DFT results

With DFT (r2SCAN), we obtain for the copper zirconium phosphide Cu2ZrP2 (space group P-3m1) a formation energy of -0.78 eV/atom.
Calculations on the Hf-V-Al compound HfVAl2 (space group P4/mmm) with r²SCAN+SOC yield a formation energy of -0.27 eV/atom.
With SCAN+rVV10, we obtain for the gold gallium aluminum antimonide AuGa2AlSb4 (space group C2/m) a formation energy of 0.02 eV/atom.
Calculations on the Y-Ti-Fe compound YTi2Fe3 (space group P4/mmm) with mBEEF yield a formation energy of -0.12 eV/atom.
Calculations on NiAs-type chromium monotelluride with hybrid DFT (HSE06) yield a formation energy of -0.50 eV/atom.
With rev-vdW-DF2, we obtain for the Sr-Ir compound Sr2Ir (space group Fm-3m) a formation energy of -0.11 eV/atom.
Calculations on MgCd5Se4Te2 (space group P3m1) with DFT (r2SCAN) yield a formation energy of -0.78 eV/atom.
With DFT (LDA), we obtain for the Mn-Co-Ni compound MnCo2Ni2 (space group C2/m) (remark: doubtful: it includes the strain energy of another functional's geometry) a formation energy of 0.07 eV/atom.
With DFT (r2SCAN), we obtain for LaSiGe (space group P6/mmm) a formation energy of -0.67 eV/atom.
Calculations on Pd2AuCu3 (space group P4/mmm) with DFT-PBEsol yield a formation energy of -0.11 eV/atom.
Calculations on ordered SnS0.8Te0.2 (space group C2/m) with optB88-vdW (remark: doubtful: it includes the strain energy of another functional's geometry) yield a formation energy of -0.53 eV/atom.
Calculations on the lanthanum aluminum silicide La2AlSi2 (space group Immm) with DFT-PBEsol yield a formation energy of -0.68 eV/atom.